PBE gives In3AlSbN3 in Pmm2 a heat of formation of 0.09 eV per atom.

PBEsol predicts that Cu$_{2}$PbSnTe$_{4}$ in I$\bar{4}$, No. 82 has a heat of formation of -0.05 eV per atom.

PBEsol gives ordered Cs$_{0.5}$Rb$_{0.5}$H in R$\bar{3}$m, No. 166 a heat of formation of -0.19 eV per atom.

PBE gives ordered GaSe$_{0.5}$S$_{0.5}$ in Pmn2$_{1}$, No. 31 a heat of formation of -0.55 eV per atom.

PET-OMat-S (machine-learned potential) gives KGaBr3 in R3c a heat of formation of -1.22 eV per atom.

rev-vdW-DF2 gives CHfSiSn in R3m, No. 160 a heat of formation of 0.25 eV per atom.

MACE-MPA-0 (machine-learned potential) gives Cd$_{2}$IP in R$\bar{3}$m, No. 166 a heat of formation of -0.22 eV per atom.

PBEsol predicts that Mg$_{2}$TiO$_{4}$ (dimagnesium titanate) in P$\bar{3}$m1, No. 164 has a heat of formation of -2.85 eV per atom. In the lab, Mg2TiO4 (Fd-3m) shows a formation enthalpy of -2164 kJ/mol (298 K).

PBE gives O$_{5}$SnW in Pmc2$_{1}$, No. 26 a heat of formation of -1.77 eV per atom.

SCAN gives Al$_{2}$O$_{6}$PbTi in P4/mmm, No. 123 (remark: doubtful: it includes the strain energy of another functional's geometry) a heat of formation of -2.52 eV per atom.

LDA predicts that WS$_{3}$ (tungsten(VI) sulfide) in P$\bar{4}$2$_{1}$m, No. 113 (remark: doubtful: it includes the strain energy of another functional's geometry) has a heat of formation of -0.15 eV per atom.

PBE predicts that BaP$_{4}$V$_{4}$ in Cmce, No. 64 has a heat of formation of 0.01 eV per atom.

SevenNet-l3i5 (machine-learned potential) gives RhCoCu4Al6 in P2/m a heat of formation of -0.34 eV per atom.

r2SCAN predicts that Al$_{2}$Ba$_{3}$Si$_{2}$ in Immm, No. 71 has a heat of formation of -0.46 eV per atom.

PBE gives BFe$_{3}$P in Cmcm, No. 63 a heat of formation of -0.27 eV per atom.

PBE predicts that PbGeC14 in Imm2 has a heat of formation of 1.16 eV per atom.

PW91 gives Ba$_{2}$FeNbO$_{6}$ (barium ferroniobate) in P4/mmm, No. 123 (remark: doubtful: it includes the strain energy of another functional's geometry) a heat of formation of -2.76 eV per atom.

LDA gives Mn$_{2}$P$_{2}$O$_{7}$ (dimanganese diphosphate) in P2$_{1}$/c, No. 14 (remark: not the ground state) a heat of formation of -2.19 eV per atom.

PBEsol gives AsTe$_{3}$ in R3m, No. 160 a heat of formation of 0.09 eV per atom.

SevenNet-l3i5 (machine-learned potential) gives WMo₂ReS₈ in P3m1, trigonal (remark: doubtful: it includes the strain energy of another functional's geometry) a heat of formation of -0.71 eV per atom.

revTPSS predicts that NbTi5C2N2 in C2 (remark: doubtful: it includes the strain energy of another functional's geometry) has a heat of formation of -1.14 eV per atom.

r2SCAN gives Ba$_{3}$HfO$_{9}$Ti$_{2}$ in P4/mmm, No. 123 a heat of formation of -3.54 eV per atom.

PBEsol predicts that ZrTaNb2N4 in P-6m2 has a heat of formation of -1.47 eV per atom.

PBE+D3(BJ) predicts that Br$_{2}$I$_{2}$MgPb in Pmm2, No. 25 has a heat of formation of -1.13 eV per atom.

PBEsol gives CWZr in P4$_{2}$/mcm, No. 132 a heat of formation of 0.04 eV per atom.

AM05 predicts that ZnCd3S4 in Cm (P1 order with 46% unlike pairs) has a heat of formation of -0.63 eV per atom.

optB88-vdW predicts that HfZr₂NbO₈ in I-42m, tetragonal (remark: doubtful: it includes the strain energy of another functional's geometry) has a heat of formation of -3.49 eV per atom.

PET-OMat-S (machine-learned potential) predicts that Bi$_{3}$Pt$_{2}$ in P6$_{3}$/mmc, No. 194 has a heat of formation of -0.23 eV per atom.

MACE-MPA-0 (machine-learned potential) gives Fe2SeS in Pmc21 a heat of formation of -0.16 eV per atom.

MACE-MPA-0 (machine-learned potential) predicts that Cu2PtNi in R3m has a heat of formation of -0.03 eV per atom.

PET-OMat-S (machine-learned potential) gives Au$_{3}$In$_{2}$Sn in C2/m, No. 12 a heat of formation of -0.12 eV per atom.

PET-OMAD-S (machine-learned potential) gives BC$_{7}$K in Amm2, No. 38 a heat of formation of -0.10 eV per atom.